Simulation summary

r2SCAN gives a substitutional magnesium impurity at the calcium site in CaB2H8 in P42/m, #84 (1 out of 4) a calculated width of the largest electronic gap close to E_F of 5.447 eV and a calculated occupied-unoccupied gap of 5.447 eV.